DFT results

wurtzite AlN, missing N atom (VN), charge +2, spin 1/2, about C3v symmetry, nucleus: Al with 3 N at 1.83 to 1.84 Å, with the most spin, mean of 3 alike by DD-PBE0 on HSE06 geometries (remark: the isotropic part lacks core polarization) -> ²⁷Al Fermi contact coupling A_iso 44.2 MHz, b(²⁷Al) = (A∥ − A_iso)/2 11.6 MHz
α-Al2O3 (R-3c), N on O's site next to N on O's site, charge -1, spin 1/2, about C1 symmetry, nucleus: Al with 5 O at 1.87 to 2.01 Å and 1 N at 1.98 Å, 1.98 Å from the atom with the most spin by PBEsol on HSE06 geometries (remark: the isotropic part lacks core polarization) -> ²⁷Al Fermi contact coupling A_iso 7.36 MHz, b(²⁷Al) = (A∥ − A_iso)/2 2.31 MHz
beta-Si₃N₄, H-Al pair (Hᵢ–Al_Si), charge -1, spin 1/2, about Cs symmetry, nucleus: Al with 4 N at 1.83 to 1.84 Å, part of the defect, 2.59 Å from the atom with the most spin by r2SCAN on HSE06 geometries (remark: this charge is never the stable one; the isotropic part lacks core polarization) -> ²⁷Al Fermi contact coupling A_iso -0.45 MHz, b(²⁷Al) = (A∥ − A_iso)/2 0.52 MHz